Simulation summary

Formula; Space group; Method; Result
Sr2BiRuO6; P2_1/c, monoclinic; r²SCAN; "m_e* (DOS) 0.80 m_0; effective DOS N_c (T = 300 K) 1.8e+19 cm^-3; energy difference from the first conduction band to the next with the same spin 0.18 eV; m_h* 0.59 m_0; hole density-of-states effective mass 0.71 m_0; effective valence band density of states (300 K) 1.5e+19 cm^-3"
NaAg2AlF8; C2/m, monoclinic; r²SCAN; "m_e* (DOS) 16 m_0; effective DOS N_c (T = 300 K) 1.6e+21 cm^-3; energy difference from the first conduction band to the next with the same spin 0.01 eV; m_h* 7.3 m_0; hole density-of-states effective mass 11 m_0; effective valence band density of states (300 K) 9.5e+20 cm^-3"
Cs5Br4F; I4; r²SCAN+rVV10; "m_e* (DOS) 0.39 m_0; effective DOS N_c (T = 300 K) 6.2e+18 cm^-3; ΔE to next CB 1.01 eV; m_h* 3.9 m_0; hole density-of-states effective mass 11 m_0; effective valence band density of states (300 K) 9.2e+20 cm^-3"
Gd3CuSiS7; P63; r²SCAN; "m_e* (DOS) 1.1 m_0; effective DOS N_c (T = 300 K) 3.1e+19 cm^-3; energy difference from the first conduction band to the next with the same spin 0.15 eV; ΔE from CBM to opposite-spin CBM 0.07 eV; m_h* 1.7 m_0; hole density-of-states effective mass 2.0 m_0"
K3LiCr2Cl9; P-3m1; r²SCAN+U; "m_e* (DOS) 0.83 m_0; effective DOS N_c (T = 300 K) 1.9e+19 cm^-3; energy difference from the first conduction band to the next with the same spin 0.15 eV; ΔE from CBM to opposite-spin CBM 2.20 eV; m_h* 2.7 m_0; hole density-of-states effective mass 3.2 m_0"
TlCr2PaO8; C2/m, monoclinic; r²SCAN; "m_e* (DOS) 2.8 m_0; effective DOS N_c (T = 300 K) 1.2e+20 cm^-3; energy difference from the first conduction band to the next with the same spin 0.03 eV; ΔE from CBM to opposite-spin CBM 0.60 eV; m_h* 3.0 m_0; hole density-of-states effective mass 4.0 m_0"
kasolite (PbUSiO6·H2O); -; r²SCAN; "m_e* (DOS) 23 m_0; effective DOS N_c (T = 300 K) 2.7e+21 cm^-3; ΔE to next CB 0.00 eV; m_h* 3.5 m_0; hole density-of-states effective mass 4.8 m_0; effective valence band density of states (300 K) 2.6e+20 cm^-3"
Na2TlIrF8; Cmmm, orthorhombic; r²SCAN; "m_e* (DOS) 2.5 m_0; effective DOS N_c (T = 300 K) 9.9e+19 cm^-3; ΔE to next CB 2.00 eV; hole density-of-states effective mass 32 m_0; effective valence band density of states (300 K) 4.6e+21 cm^-3; energy separation between the two highest valence bands 0.08 eV"
CsUH2Cl8; P-1; r²SCAN+rVV10; "m_e* (DOS) 8.0 m_0; effective DOS N_c (T = 300 K) 5.7e+20 cm^-3; energy difference from the first conduction band to the next with the same spin 0.01 eV; ΔE from CBM to opposite-spin CBM 0.26 eV; hole density-of-states effective mass 22 m_0; effective valence band density of states (300 K) 2.7e+21 cm^-3"
K2NaTiF6; Immm; r²SCAN+U; "m_e* (DOS) 15 m_0; effective DOS N_c (T = 300 K) 1.5e+21 cm^-3; energy difference from the first conduction band to the next with the same spin 0.00 eV; ΔE from CBM to opposite-spin CBM 0.62 eV; m_h* 29 m_0; hole density-of-states effective mass 10 m_0"
V3O4F2; P-1, triclinic; r²SCAN+U; "m_e* (DOS) 3.3 m_0; effective DOS N_c (T = 300 K) 1.5e+20 cm^-3; energy difference from the first conduction band to the next with the same spin 0.01 eV; ΔE from CBM to opposite-spin CBM 1.19 eV; m_h* 4.2 m_0; hole density-of-states effective mass 3.1 m_0"
Mg2TaMoO6; R3, rhombohedral; r²SCAN+U; "m_e* (DOS) 13 m_0; effective DOS N_c (T = 300 K) 1.1e+21 cm^-3; energy difference from the first conduction band to the next with the same spin 0.03 eV; m_h* 15 m_0; hole density-of-states effective mass 24 m_0; effective valence band density of states (300 K) 3e+21 cm^-3"
Na6Ge2Se7; C2/c, monoclinic; r²SCAN+rVV10; "m_e* (DOS) 0.37 m_0; effective DOS N_c (T = 300 K) 5.6e+18 cm^-3; ΔE to next CB 0.31 eV; m_h* 2.7 m_0; hole density-of-states effective mass 4.9 m_0; effective valence band density of states (300 K) 2.8e+20 cm^-3"
Sr6Pd5O15; C2; r²SCAN; "m_e* (DOS) 5.4 m_0; effective DOS N_c (T = 300 K) 3.2e+20 cm^-3; ΔE to next CB 0.03 eV; m_h* 48 m_0; hole density-of-states effective mass 18 m_0; effective valence band density of states (300 K) 1.9e+21 cm^-3"
AcGaTiO5; C2/c; r²SCAN; "m_e* (DOS) 1.7 m_0; effective DOS N_c (T = 300 K) 5.6e+19 cm^-3; ΔE to next CB 0.11 eV; m_h* 3.0 m_0; hole density-of-states effective mass 6.1 m_0; effective valence band density of states (300 K) 3.8e+20 cm^-3"
RbTlAg2Cl6; R3, rhombohedral; r²SCAN+rVV10; "m_e* (DOS) 0.67 m_0; effective DOS N_c (T = 300 K) 1.4e+19 cm^-3; ΔE to next CB 2.52 eV; m_h* 2.1 m_0; hole density-of-states effective mass 7.5 m_0; effective valence band density of states (300 K) 5.2e+20 cm^-3"
Na3AlP2; Ibam, orthorhombic; r²SCAN; "m_e* (DOS) 0.81 m_0; effective DOS N_c (T = 300 K) 1.8e+19 cm^-3; ΔE to next CB 0.18 eV; m_h* 1.7 m_0; hole density-of-states effective mass 4.2 m_0; effective valence band density of states (300 K) 2.2e+20 cm^-3"
SiBr3; C2/m; r²SCAN+rVV10; "m_e* (DOS) 1.7 m_0; effective DOS N_c (T = 300 K) 5.6e+19 cm^-3; ΔE to next CB 0.38 eV; m_h* 3.1 m_0; hole density-of-states effective mass 8.5 m_0; effective valence band density of states (300 K) 6.2e+20 cm^-3"
KSmS2; R-3m, rhombohedral; r²SCAN+rVV10; "m_e* (DOS) 1.4 m_0; effective DOS N_c (T = 300 K) 4.1e+19 cm^-3; ΔE to next CB 2.54 eV; m_h* 0.88 m_0; hole density-of-states effective mass 1.7 m_0; effective valence band density of states (300 K) 5.5e+19 cm^-3"
BaTlInAs2; C2/m; r²SCAN+rVV10; "m_e* (DOS) 1.0 m_0; effective DOS N_c (T = 300 K) 2.5e+19 cm^-3; ΔE to next CB 1.02 eV; m_h* 0.45 m_0; hole density-of-states effective mass 0.79 m_0; effective valence band density of states (300 K) 1.8e+19 cm^-3"
Lu3(SeO3)4F; P6_3, hexagonal; r²SCAN; "m_e* (DOS) 7.1 m_0; effective DOS N_c (T = 300 K) 4.7e+20 cm^-3; ΔE to next CB 0.00 eV; m_h* 7.8 m_0; hole density-of-states effective mass 8.2 m_0; effective valence band density of states (300 K) 5.9e+20 cm^-3"
C8H24F6N2Tc; R-3, rhombohedral; r²SCAN+rVV10; "m_e* (DOS) 34 m_0; effective DOS N_c (T = 300 K) 5e+21 cm^-3; energy difference from the first conduction band to the next with the same spin 0.00 eV; ΔE from CBM to opposite-spin CBM 1.34 eV; hole density-of-states effective mass 32 m_0; effective valence band density of states (300 K) 4.5e+21 cm^-3"
BiCmO3; C2/m; r²SCAN; "m_e* (DOS) 0.51 m_0; effective DOS N_c (T = 300 K) 9.1e+18 cm^-3; energy difference from the first conduction band to the next with the same spin 1.08 eV; m_h* 11 m_0; hole density-of-states effective mass 15 m_0; effective valence band density of states (300 K) 1.4e+21 cm^-3"
LiMgHgBi; F-43m, cubic; r²SCAN; "m_e* (DOS) 1.8 m_0; effective DOS N_c (T = 300 K) 5.9e+19 cm^-3; ΔE to next CB 0.78 eV; m_h* 0.10 m_0; hole density-of-states effective mass 0.60 m_0; effective valence band density of states (300 K) 1.2e+19 cm^-3"
Sm2SeO6; P2_1/c, monoclinic; r²SCAN; "m_e* (DOS) 1.1 m_0; effective DOS N_c (T = 300 K) 2.7e+19 cm^-3; ΔE to next CB 0.35 eV; m_h* 5.1 m_0; hole density-of-states effective mass 14 m_0; effective valence band density of states (300 K) 1.3e+21 cm^-3"
La2Si2O7; P1; r²SCAN; "m_e* (DOS) 6.9 m_0; effective DOS N_c (T = 300 K) 4.5e+20 cm^-3; ΔE to next CB 0.11 eV; m_h* 7.4 m_0; hole density-of-states effective mass 8.7 m_0; effective valence band density of states (300 K) 6.4e+20 cm^-3"
Na2HAt; P4/nmm, tetragonal; r²SCAN; "m_e* (DOS) 0.50 m_0; effective DOS N_c (T = 300 K) 8.9e+18 cm^-3; ΔE to next CB 0.81 eV; m_h* 1.3 m_0; hole density-of-states effective mass 1.6 m_0; effective valence band density of states (300 K) 5.1e+19 cm^-3"
Sr2InGaO5; Cmc2_1, orthorhombic; r²SCAN; "m_e* (DOS) 0.33 m_0; effective DOS N_c (T = 300 K) 4.8e+18 cm^-3; ΔE to next CB 1.24 eV; m_h* 2.9 m_0; hole density-of-states effective mass 8.0 m_0; effective valence band density of states (300 K) 5.6e+20 cm^-3"
LiReO2F4; P-42_1m, tetragonal; r²SCAN+rVV10; "m_e* (DOS) 23 m_0; effective DOS N_c (T = 300 K) 2.8e+21 cm^-3; ΔE to next CB 0.00 eV; hole density-of-states effective mass 40 m_0; effective valence band density of states (300 K) 6.5e+21 cm^-3; energy separation between the two highest valence bands 0.00 eV"
NiFe2Br6Cl2; P-3, trigonal; r²SCAN+U+rVV10; "m_e* (DOS) 10 m_0; effective DOS N_c (T = 300 K) 8.5e+20 cm^-3; energy difference from the first conduction band to the next with the same spin 0.02 eV; ΔE from CBM to opposite-spin CBM 0.58 eV; m_h* 2.3 m_0; hole density-of-states effective mass 3.0 m_0"
K2UNpS6; P2_1/c, monoclinic; r²SCAN+rVV10; "m_e* (DOS) 9.5 m_0; effective DOS N_c (T = 300 K) 7.3e+20 cm^-3; energy difference from the first conduction band to the next with the same spin 0.00 eV; ΔE from CBM to opposite-spin CBM 0.08 eV; m_h* 0.87 m_0; hole density-of-states effective mass 0.86 m_0"
K(IF5)2(HF2); I4/mcm, tetragonal; r²SCAN; "m_e* (DOS) 1.8 m_0; effective DOS N_c (T = 300 K) 5.9e+19 cm^-3; ΔE to next CB 0.24 eV; m_h* 13 m_0; hole density-of-states effective mass 14 m_0; effective valence band density of states (300 K) 1.3e+21 cm^-3"